rev-vdW-DF2 predicts that the reaction Ni(dmap)2* → Ni(dmap)* + dmap* on Ni/Si-terminated NiSi(111) precovered with 3.9 CH3 per nm² (1.54 nm² cell, dmap: 1-dimethylamino-2-propoxide) (remark: the barrier may be far too high, as the path may not begin at the reactant's lowest pose; the saddle has no imaginary mode on a rigid slab; the layer rearranges into a higher form than its reference, and a lower one may exist; DFT didn't follow the whole path) has a dTS(Ni-O), breaking bond of 2.56 angstrom, a net Bader charge of the adsorbate at the transition state of -1.54 e and a ZPE correction to the forward barrier of 0.02 eV.